{"compound": "clean Au(111) surface", "system": "surface Au atom (bonded to 9 Au, and to Mo of the adsorbate; level with the adsorbate-free surface's top heavy atom; Au-Au 2.78 to 2.98 Å, Au-adsorbate Mo 2.64 Å) beside the adsorbed product of the step MoCl5 → MoCl4* + Cl*, surface coverage 0.86 nm⁻²", "method": "PBEsol ΔSCF on r2SCAN+rVV10 geometries", "remark": "its lab check passed, but had no case like this; the real surface's full reconstruction is left out; the product may have lower forms", "Au 4f7/2 core-level binding energy relative to EF (calibrated against one experimental peak) [eV]": 84.01, "Au 4f7/2 relative binding energy (substrate line set to zero) [eV]": 0.07}